DFT-r2SCAN run on intermetallic Ca₂Zn₃In in No. 8, (010) slab, 6.8-Å-thick slab finished: average distance from each atom to its closest neighbor = 2.778 angstrom, geometric slab thickness excluding atomic radii = 5.147 angstrom, shortest nearest-neighbor distance = 2.544 angstrom